formula & symmetry & functional & remark & enthalpy of formation [eV per atom] & experimental value \\
\hline
BaSe & P63/mmc & WC & doubtful: it includes the strain energy of another functional's geometry & -2.00 & BaSe (Fm-3m): formation enthalpy -89 kcal/mol (298.15 K) \\
Mg2SrBa2As4 & C2/m & rVV10 & doubtful: it includes the strain energy of another functional's geometry & -1.01 & - \\
TiFe2Pb & Fm-3m & BEEF-vdW & - & 0.15 & - \\
La2O3 (lanthanum(III) oxide) & R-3 & DFT (PBEsol) & - & -3.37 & La2O3 (hexagonal, P-3m1): formation enthalpy -428.6 kcal/mol (298 K) \\
Mg2GeO4 (magnesium orthogermanate) & Imma & DFT (PBEsol) & - & -2.37 & - \\
Al2Ga2Cd3ZnCa2 & C2 & DFT (r2SCAN) & - & -0.31 & - \\
ZnHgCd2S4 & R3m & DFT (PBEsol) & - & -0.55 & - \\
SrGeP2 & I-42d & SevenNet-0+D3(BJ) (machine-learned potential) & doubtful: it relaxed to a cell whose proportions differ from the given one's by over 8% & -0.61 & - \\
InB4Sb5 & Imm2 & OFR2 & - & 0.33 & - \\
CuSi & Immm & r2SCAN+SOC & - & 0.08 & - \\
InSeO3F & P21/m & r2SCAN+rVV10 & - & -1.59 & - \\
Sn2Ge3C & P3m1 & DFT (r2SCAN) & - & 0.41 & - \\
BaPdNiSi & R3m & DFT (r2SCAN) & - & -0.55 & - \\
NiCoPdPt & Imma & PET-OMat-S (machine-learned potential) & - & -0.03 & - \\
BeCs4Sb2 & R-3m & DFT (LDA) & - & -0.41 & - \\
rock-salt zirconium monocarbide & Fm-3m & MS-B86bl & - & -0.93 & formation enthalpy -47.7 kcal/mol (298 K) \\